Calculated properties

a CuNi3(11-20) slab [R-3m, #166] (4.9 Å film) was studied in HSE06, where its calculated energy band gap equals 0.0 eV.
Within HSE06, C substituting for N (site 2 of 4) in In2AlN3 [R3] (1 in 24) is found to have a calculated ε(lowest unoccupied) − ε(highest occupied) of 0.621 eV, a net spin magnetic moment per cell of 1 μB and a maximum atom-resolved spin moment of 0.287 μB.
eta-Mn3N2 was studied in PBEsol (remark: not the ground state), where its net spin moment equals 1.3 μB/atom.
Within AM05, a substitutional Hf impurity at the Y site in Ni9Y2Mg [C2/m, #12] (1 in 6) (remark: doubtful: the run may have ended in a false, metastable or unconverged electronic or spin state) is found to have a spin polarization near the Fermi level of -6.94 %, a net spin magnetic moment per cell of 2.028 μB and a maximum atom-resolved spin moment of 0.125 μB.
an Ir3VTi4(100) slab [I4/mmm, #139] (4.3 Å film) was studied in PBEsol+DMFT, where its maximum long-time d-shell magnetic moment in the paramagnetic phase equals 2.655 μB and its maximum instantaneous local moment of a d shell equals 3.030 μB.
The (110) surface of NiCuTe [F-43m] (4.1 Å film) was studied in LDA, where its work function equals 4.9 eV.
Within v2-sregTM, the (001) surface of CaAg4P2 [P42/mnm] (6.1 Å film) is found to have an average DOS within approximately ±0.2 eV of the Fermi level of 0.189 states/eV per atom.
Within HSE06, S substituting for Te in ZnTe [F-43m] (3.7% S) is found to have a lattice constant a of 6.120 Å, an average distance from the impurity site to the 4 nearest atoms of 2.432 Å and a relative change in mean atomic volume of -1.234 %.
Within rVV10, a sheet of BaBi2O4 [C2/m] (2 layers) is found to have an electron affinity χ of 2.4 eV.
Within PBEsol+DMFT, HfV5Nb2Co4 [I4/mmm] is found to have a maximum long-time d-shell magnetic moment in the paramagnetic phase of 1.400 μB, a maximum instantaneous local moment of a d shell of 2.283 μB and a QP mass enhancement of 1.887.
Within PBEsol, V8Mo3 [C2/m] is found to have an average DOS within approximately ±0.4 eV of the Fermi level of 1.185 states/eV per atom, a G_VRH of 48.84 GPa, a Young's modulus E in the Hill approximation of 136.3 GPa, a ν_VRH of 0.396, an aggregate compressional wave velocity VP of 6.045 km/s and a vt (polycrystal) of 2.510 km/s.
Within WC, a pyrite-type SiN2(001) slab (6.7 Å film) is found to have a calculated minimum direct energy gap of 3.175 eV.
Within PBEsol, ScHfAs [Pmm2, #25] is found to have an average DOS within approximately ±0.4 eV of the Fermi level of 0.707 states/eV per atom.
Within r2SCAN, a neutral Fr vacancy in CoFrF3 [P63/mmc, #194] (30-atom cell) is found to have an average outward breathing displacement of the defect's nearest neighbours of 0.072 Å and a maximum host-atom displacement of 0.100 Å.
Within r2SCAN-L, a substitutional Se impurity at the As site in ZnAg2AsS4 [I-4, #82] (1 in 4) (remark: doubtful: the cells may differ in a second way, such as a distortion that only some of them made, so their differences needn't come from the stated change) is found to have an average DOS within approximately ±0.4 eV of the Fermi level of 0.190 states/eV per atom.
Within r2SCAN, a neutral Si vacancy (site 3 of 7) in Si13C [Imm2, #44] (28-atom cell) (remark: doubtful: the moment doesn't fit the electron count, so bands are partly filled on this k-mesh) is found to have a net spin magnetic moment per cell of 0.874 μB and a maximum atom-resolved spin moment of 0.397 μB.
GeSb2SeTe3 [Pm, #6] was studied in MACE-MPA-0 (machine-learned potential) (remark: doubtful: it includes the strain energy of another functional's geometry), where its ΔHf equals -0.2 eV per atom.
Within r2SCAN+rVV10, a neutral Si vacancy (next to 4 C) in Si2C [I-4m2] (54-atom cell, Si-rich) is found to have a formation energy of 3.3 eV.
Within EAM (force field), Fe2CoPt2Ni [P4mm] is found to have a C44 of 96.26 GPa, a ν_VRH of 0.373, an aggregate compressional wave velocity VP of 4.273 km/s, a vt (polycrystal) of 1.925 km/s and an elastic-constant Debye temperature TD of 280.9 K.
A substitutional Au impurity at the Ag site in Cu7Ag [Fmmm, #69] (1 in 4) was studied in vdW-DF2, where its average DOS within approximately ±0.4 eV of the Fermi level equals 0.311 states/eV per atom.
Ga3AlP2As2 [P-1, #2] was studied in HSEsol, where its electron band mass equals 0.24 m0.
Cd substituting for Al (site 3 of 3) in HfNi4Al3 [P4/mmm] (1 in 12) was studied in PBEsol, where its substitution energy E_sub equals 1.4 eV.
Within r2SCAN, a substitutional Pb impurity at the In site (site 2 of 4) in In4HgAs4Se [R3m, #160] (6.25% Pb) is found to have a calculated ε(lowest unoccupied) − ε(highest occupied) of 0.000 eV.
A substitutional Cd impurity at the Zn site in Mn3ZnO7 [R-3, #148] (1 in 4) was studied in PBEsol (remark: not the ground state), where its calculated width of the largest electronic gap close to EF equals 0.833 eV and its calculated ε(lowest unoccupied) − ε(highest occupied) equals 0.833 eV.
A neutral Ga vacancy in Mg3Ni2Ga [Fd-3m] (24-atom cell, from the pure elements) was studied in SevenNet-l3i5 (machine-learned potential), where its formation energy equals 2.3 eV.
Within PBEsol, a substitutional As impurity at the O site in a sheet of GeO (6.25% As) (remark: doubtful) is found to have a work function of 5.0 eV.
a Cd2STe(11-20) slab [R3m, #160] (4.4 Å film) was studied in r2SCAN, where its E_vac − E_VBM equals 5.9 eV.
A substitutional Mn impurity at the Cr site in MoVCrO7 [P-1, #2] (1 in 4) was studied in r2SCAN+rVV10, where its net spin magnetic moment per cell equals 13 μB and its maximum atom-resolved spin moment equals 3.397 μB.
Within PBEsol, Mo2VTi2 [R-3m, #166] is found to have a K0 of 184 GPa.
Within PBEsol, a neutral H interstitial in ZrTi3Fe4 [P4/mmm] (32-atom cell) is found to have a maximum host-atom displacement of 0.107 Å.
Within r2SCAN+SOC, a neutral Sb antisite on the As site in GaInAsSb [Pmn21, #31] (32-atom cell, from the pure elements) (remark: doubtful: it includes the strain energy of another functional's geometry) is found to have a formation energy of 0.3 eV.
Within LDA, a Ru2NpSi2(100) slab [I4/mmm, #139] (4.1 Å film) is found to have a surface formation energy of 2.4 J/m^2.